Computed values

HfZr4TiN6 (Pm), O substituting for N (next to 2 Ti and 4 Zr), 1 in 12 | r2SCAN+D3(BJ) | ΔE_sub: -1.6 eV
potassium sodium iridium hydride K₂NaIrH₆ (Fm3̄m), Cd dopant on an Ir site (Cd(Ir)), substituted fraction x = 1/4 | LDA (remark: doubtful: it includes the strain energy of another functional's geometry) | ΔE_sub: 4.2 eV
lanthanum ruthenium silicide LaRuSi₂ (P2₁/m), Y dopant on a La site (Y(La)), substituted fraction x = 1/8 | GGA-PBEsol | ΔE_sub: -0.1 eV
Cd5 Se3 Te3 Zn1 (P3m1), Sb dopant on a Te site (Sb(Te)) (site 2 of 3), substituted fraction x = 1/9 | r2SCAN+D4 | ΔE_sub: 1.8 eV
barium tungsten oxide Ba₂WO₅ (Pnma), Au dopant on a W site (Au(W)), substituted fraction x = 1/4 | r²SCAN (remark: doubtful) | ΔE_sub: 11.6 eV
Cu3AsS4 (P-43m), Pd substituting for As, 1 in 4 | GGA-PBEsol | ΔE_sub: 0.1 eV
intermetallic Mn₂CoAl₃ (P4/mmm), Cd dopant on an Al site (Cd(Al)) (12-fold site), substituted fraction x = 1/12 | LDA (remark: doubtful: it includes the strain energy of another functional's geometry) | ΔE_sub: 1.6 eV
tantalum disulfide (R3̄m), Pt dopant on a Ta site (Pt(Ta)), substituted fraction x = 1/8 | BEEF-vdW (remark: doubtful: it includes the strain energy of another functional's geometry) | ΔE_sub: 3.0 eV